Simulation summary

| formula | space group | system | method | remark | result |
|---|---|---|---|---|---|
| Na2Zn2Si2O7 | Ama2 | valence-band holes | r2SCAN+SOC | - | largest ratio of power factor to scattering time at 300 K 14 ×10¹⁰ W/(m K² s); largest ratio of power factor to scattering time at 600 K 18 ×10¹⁰ W/(m K² s); largest ratio of power factor to scattering time at 900 K 19 ×10¹⁰ W/(m K² s) |
| BiCuSF2 | Cmcm | electrons as charge carriers | HSE06+SOC | - | max. power factor/τ (Seebeck magnitude ≥ 100 μV/K, T = 300 K) 3.9 ×10¹⁰ W/(m K² s); max. power factor/τ (Seebeck magnitude ≥ 100 μV/K, T = 600 K) 15 ×10¹⁰ W/(m K² s) |
| ZnSnSbP | Cc | valence-band holes | HSE06+SOC | - | max. power factor/τ (Seebeck magnitude ≥ 100 μV/K, T = 300 K) 3.8 ×10¹⁰ W/(m K² s); max. power factor/τ (Seebeck magnitude ≥ 100 μV/K, T = 600 K) 17 ×10¹⁰ W/(m K² s); max. power factor/τ (Seebeck magnitude ≥ 100 μV/K, T = 900 K) 40 ×10¹⁰ W/(m K² s) |
| 2H-MoSeS | P63mc | holes | r2SCAN+SOC | The undoped crystal's own electrons and holes change the coefficient by 10 μV/K or more up to 10¹⁸ per cm³ at 900 K, and the second set's often at heavier doping and lower temperature too. Those values hang on the gap, and on giving electrons and holes the same relaxation time. r2SCAN usually makes a gap too narrow. HSE06 gives these bands a gap of 1.35 eV | largest ratio of power factor to scattering time at 300 K 4.0 ×10¹⁰ W/(m K² s); largest ratio of power factor to scattering time at 600 K 11 ×10¹⁰ W/(m K² s); largest ratio of power factor to scattering time at 900 K 21 ×10¹⁰ W/(m K² s) |
| KAgSe | P4/nmm | valence-band holes | r2SCAN+SOC | The undoped crystal's own electrons and holes change the coefficient by 10 μV/K or more up to 10¹⁸ per cm³ at 900 K, and the second set's often at heavier doping and lower temperature too. Those values hang on the gap, and on giving electrons and holes the same relaxation time. r2SCAN usually makes a gap too narrow. HSE06 gives these bands a gap of 1.34 eV | largest ratio of power factor to scattering time at 300 K 9.9 ×10¹⁰ W/(m K² s); largest ratio of power factor to scattering time at 600 K 27 ×10¹⁰ W/(m K² s); largest ratio of power factor to scattering time at 900 K 42 ×10¹⁰ W/(m K² s) |
| cubic BAs | F-43m | holes | HSE06+SOC | - | largest ratio of power factor to scattering time at 300 K 8.3 ×10¹⁰ W/(m K² s); largest ratio of power factor to scattering time at 600 K 30 ×10¹⁰ W/(m K² s); largest ratio of power factor to scattering time at 900 K 59 ×10¹⁰ W/(m K² s) |
| LiSrAlF6 (LiSAF) | - | valence-band holes | r2SCAN+SOC | The holes are so heavy that they may hop rather than move in bands, which the calculation assumes | largest ratio of power factor to scattering time at 300 K 6.3 ×10¹⁰ W/(m K² s); largest ratio of power factor to scattering time at 600 K 6.7 ×10¹⁰ W/(m K² s); largest ratio of power factor to scattering time at 900 K 6.7 ×10¹⁰ W/(m K² s) |
| Ba2SrTeO6 | R-3 | electrons as charge carriers | r2SCAN+SOC | - | max. power factor/τ (Seebeck magnitude ≥ 100 μV/K, T = 300 K) 2.8 ×10¹⁰ W/(m K² s); max. power factor/τ (Seebeck magnitude ≥ 100 μV/K, T = 600 K) 7.7 ×10¹⁰ W/(m K² s); max. power factor/τ (Seebeck magnitude ≥ 100 μV/K, T = 900 K) 25 ×10¹⁰ W/(m K² s) |